Computed values

Crystal & Space group & Case & Functional & Remark & Result \\
\hline
InGa3Al2N6 & P3m1 & C substituting for N (next to 1 Ga and 3 In), 16.7% C & PBE+D3 & doubtful & total magnetic moment per cell 0.211 μB; largest on-site spin moment 0.067 μB \\
Ga$_{8}$Se$_{5}$S$_{3}$ & P1 & bromine on the sulfur site (site 2 of 3), on 1 of 6 sublattice sites & MS2 & doubtful: the moment doesn't fit the electron count, so bands are partly filled on this k-mesh & total magnetic moment per cell 0.778 μB; largest on-site spin moment 0.048 μB \\
Ba2TiPbO6 & P4mm & Al substituting for Ti, 1 in 4 & GGA-PBE & doubtful & total magnetic moment per cell 0.000 μB; largest on-site spin moment 0.000 μB \\
In2GaAlAs4 & R3m & neutral In-on-As antisite (next to 4 In), 32-atom cell & r2SCAN meta-GGA & doubtful & total magnetic moment per cell 0.223 μB; largest on-site spin moment 0.037 μB \\
YInN2 & R-3m & neutral Y vacancy, 28-atom cell & GGA-PBEsol & - & total magnetic moment per cell 3.001 μB; largest on-site spin moment 0.223 μB \\
Sc$_{2}$F$_{3}$Br$_{3}$ & - & selenium on the bromine site in a sheet, on 1 of 12 sublattice sites & GGA-PBE & - & total magnetic moment per cell 1 μB; largest on-site spin moment 0.489 μB \\
W$_{2}$Se$_{3}$Te & P3m1 & antimony on the tellurium site, on 1 of 4 sublattice sites & GGA-PBE & doubtful: the moment doesn't fit the electron count, so bands are partly filled on this k-mesh & total magnetic moment per cell 0.620 μB; largest on-site spin moment 0.105 μB \\
BiGaO$_{3}$ & R3c & nitrogen on the oxygen site, 16.7% N substitution & GGA-PBE & - & total magnetic moment per cell 0.999 μB; largest on-site spin moment 0.404 μB \\
SnGeSi$_{2}$O$_{8}$ & Cmm2 & hydrogen on the oxygen site (next to 1 Ge, 1 Si and 1 Sn), 6.25% H substitution & PBEsol+D3 & doubtful & total magnetic moment per cell 0.103 μB; largest on-site spin moment 0.025 μB \\
TiSiC$_{2}$ & Cm & phosphorus on the carbon site (site 3 of 10), on 1 of 20 sublattice sites & r2SCAN meta-GGA & - & total magnetic moment per cell 1 μB; largest on-site spin moment 0.111 μB \\
NaCuO & I4/mmm & neutral vacant sodium site, simulation box of 36 atoms & GGA-PBE & doubtful & total magnetic moment per cell 0.984 μB \\
beta-cristobalite SiO$_{2}$ & I$\bar{4}$2d & neutral vacant silicon site, simulation box of 24 atoms & r2SCAN meta-GGA & - & total magnetic moment per cell 4 μB \\
AlIn2Ga2P5 & I-4m2 & Ge substituting for P (next to 4 In), 1 in 25 & DFT-LDA & doubtful & total magnetic moment per cell 0.000 μB; largest on-site spin moment 0.000 μB \\
RbNaHI & P4mm & tellurium on the iodine site, 25% Te substitution & PW91 & - & total magnetic moment per cell 1 μB; largest on-site spin moment 0.318 μB \\
Ge3Si3N8 & R3 & In substituting for Ge, 1 in 6 & PW91 & doubtful: the moment doesn't fit the electron count, so bands are partly filled on this k-mesh & total magnetic moment per cell 0.543 μB; largest on-site spin moment 0.116 μB \\
WO3 & Pm-3m & neutral W vacancy, 32-atom cell & GGA-PBEsol & - & total magnetic moment per cell 6 μB; largest on-site spin moment 0.718 μB \\